| Crystal | Symmetry | Theory | Calculated band gap Eg [eV] |
|---|---|---|---|
| ZrTiS6 | #6 | HLE17 | 1.0 |